{"formula": "orthorhombic Ag₄Zr (001) surface", "sg": "Immm", "case": "slab thickness = 14.5 Å", "xc": "EAM (force field)", "surface energy [J/m2]": 0.91}
{"formula": "Sr2Ca2Bi2S", "sg": "I4/mmm", "case": "(100) surface, 10.3 Å film", "xc": "PBEsol", "EA [eV]": 2.59}
{"formula": "tetragonal Ni₂PdSc₃", "sg": "P4/mmm", "case": "point defect Fe(Ni), substituted fraction x = 1/8", "xc": "AM05", "average DOS within approximately ±0.4 eV of the Fermi level [states/eV per atom]": 0.687}
{"formula": "FeCoGa", "sg": "I4mm", "case": "(100) surface, 7.1 Å film", "xc": "BEEF-vdW", "magnetization M [Bohr magnetons per atom]": 1.29}
{"formula": "tetragonal AlFe₁₄Si", "sg": "P4/mmm", "case": "point defect V(Fe)× (site 5 of 5), calculated in a cell of 32 atoms", "xc": "r²SCAN", "average DOS within approximately ±0.4 eV of the Fermi level [states/eV per atom]": 0.609, "spin polarization ratio near the Fermi energy [%]": -41.22, "M_tot per cell [μ_B]": 68.6, "largest single-site spin moment (m_max) [μ_B]": 2.931}
{"formula": "orthorhombic ordered Al₀.₈In₀.₂P₀.₆Sb₀.₄", "sg": "Imm2", "xc": "GW (G0W0@r²SCAN)", "calculated bandgap energy [eV]": 1.54}
{"formula": "trigonal ordered In₀.₅Ga₀.₅Se", "sg": "P3m1", "case": "point defect V(Ga)× (site 2 of 2), 32-atom supercell, elemental reference states", "xc": "r²SCAN+D3(BJ)", "defect formation energy [eV]": 2.46}
{"formula": "Pb3ZnSSe3", "sg": "Amm2", "xc": "PBEsol", "calculated bandgap energy [eV]": 0.24}
{"formula": "AlP", "sg": "P42/mnm", "case": "S substituting for P, 1 in 32", "xc": "HSE06", "remark": "doubtful", "substitution energy E_sub [eV]": 0.56}
{"formula": "BaMgBiF", "sg": "P4/nmm", "case": "(100) surface, 13.9 Å film", "xc": "PBEsol+D3", "EA [eV]": 1.90}
{"formula": "BaCaZn", "sg": "C2/m", "case": "(010) surface, 8.8 Å film", "xc": "HSE06", "average DOS within approximately ±0.2 eV of the Fermi level [states/eV per atom]": 0.815}
{"formula": "FeB-type titanium monosilicide (110) surface", "sg": "Pnma", "case": "slab thickness = 7.9 Å", "xc": "PET-OMAD-S (machine-learned potential)", "surface energy [J/m2]": 2.03}
{"formula": "monoclinic Ca₃Si₄Zn₂", "sg": "C2/m", "xc": "OFR2", "average DOS within approximately ±0.2 eV of the Fermi level [states/eV per atom]": 0.285}
{"formula": "tetragonal CoHfSi (100) surface", "sg": "P4/nmm", "case": "slab thickness = 9.2 Å", "xc": "r²SCAN", "average DOS within approximately ±0.2 eV of the Fermi level [states/eV per atom]": 0.634}
{"formula": "hexagonal GeSi₂Ta₃Ti₃", "sg": "P6̄2m", "xc": "PET-MAD-S 1.6 (machine-learned potential)", "atomic volume [Å³/atom]": 15.8}
{"formula": "K2MgZrSe3S", "sg": "Pm", "xc": "LDA", "remark": "doubtful: it includes the strain energy of another functional's geometry", "formation energy from the elements [eV atom⁻¹]": -1.42}